DFT results

We ran DFT-r2SCAN on the (103) Be₂GeSiN₄ surface (space group I-42m, #121) and found that its surface energy σ is 2.90 J/m2.
When the (102) RbAuSe surface (space group Cmcm, #63) is calculated with r2SCAN+rVV10, the surface energy σ is 0.33 J/m2.
When the (21-30) surface of BeSe (space group P63/mmc) is calculated with DFT-r2SCAN (remark: perhaps lowered by a distortion), the surface energy σ is 0.16 J/m2.
When the (111) surface of BaSrMgWO6 (space group F-43m) is calculated with DFT-r2SCAN, the surface energy σ is 1.31 J/m2.
We ran DFT-r2SCAN on the (11-20) Hf₃N₄ surface (space group P6₃/m, #176) and found that its surface energy σ is 1.44 J/m2.
We ran DFT-r2SCAN on the (121) surface of Li2Ba2AsP (space group Pmmn) and found that its surface energy σ is 0.62 J/m2.
When the (201) surface of tolovkite (IrSbS) (space group P213) is calculated with r2SCAN+rVV10, the surface energy σ is 1.79 J/m2.
When the (3-1-21) surface of Y6WO12 (space group R-3) is calculated with r2SCAN+rVV10, the surface energy σ is 1.22 J/m2.